Compound; Space group; Theory; Sliding barrier ΔE_slide [meV/Å²]; Barrier height for layer gliding (at the higher-barrier gap where there are two) [meV/Å²]
NbS₂Cl₂; C2/c; r2SCAN+rVV10; 2.76; 2.76